First-principles data

Task: estimate the ωB97M-V//ωB97X-D3(BJ) result for the gas-phase dissociative ionization e⁻ + CF3C≡CH → CF3 + C2H⁺ + 2 e⁻ (parent molecule: 3,3,3-trifluoropropyne).
Answer: thermochemical threshold at 0 K 16.95 eV